Calculated properties

Calculations on solid Ir(nbd)(C5H5) (molecular lattice, sp. gr. C2/c, primitive-cell Z = 8, hypothetical packing borrowed from the Co congener, ordered version of a disordered structure) with rev-vdW-DF2 yield a mean bond length ⟨d(Ir–C)⟩ of 2.205 angstrom, a closest intermolecular C···H contact of 2.63 angstrom, a smallest intermolecular H–H separation of 2.13 angstrom, a smallest intermolecular C–C separation of 3.50 angstrom and a closest intermolecular Ir···C contact of 4.02 angstrom. Calculations on solid Ir(C13H19)(cod) (C13H19 has SMILES C=C(C)[CH-]C1=CCC2CC1C2(C)C) (molecular P21 phase with a 4-formula-unit primitive cell) with rev-vdW-DF2 yield a mean bond length ⟨d(Ir–C)⟩ of 2.212 angstrom, a closest intermolecular C···H contact of 2.60 angstrom, a smallest intermolecular H–H separation of 2.06 angstrom and a smallest intermolecular C–C separation of 3.50 angstrom. With rev-vdW-DF2, we obtain for solid Ir(C15H26P)(CO) (C15H26P has SMILES CCP(CC)CC[c-]1c(C)c(C)c(C)c1C) (molecular solid, P21/c, 4 f.u. per primitive cell) a mean bond length ⟨d(Ir–C)⟩ of 2.215 angstrom, a mean bond length ⟨d(Ir–P)⟩ of 2.233 angstrom, a closest intermolecular C···H contact of 2.59 angstrom, a closest intermolecular O···H contact of 2.37 angstrom, a smallest intermolecular H–H separation of 2.16 angstrom and a closest intermolecular Ir···C contact of 4.20 angstrom.